Calculated properties

crystal, system, method, remark, result
bimolecular gas-phase insertion step SiF2 + CoCl2 → Co(SiClF2)Cl, -, CCSD(T)//ωB97X-D3(BJ), the same calculation in ωB97M-V missed its lab check on transition metals' reaction enthalpies; a ground state's spin is unsure, ΔHr(T = 298 K) -87.3 kJ mol⁻¹
"Ge(100)-(2×1) with one OH and one H per dimer, all OH on the same side of the dimer row", "reaction O-H* + SiCl4 → O-SiCl3* + HCl (first ligand exchange), surface cell area 1.28 nm²", r2SCAN+rVV10, this method missed its lab check on barriers, "activation energy with respect to the adsorbed reactant 0.36 eV; transition state energy with respect to the isolated reactants -0.15 eV; reverse barrier from the adsorbed products 0.84 eV; overall activation energy, largest rise from any state to a later one, with desorption included 0.39 eV"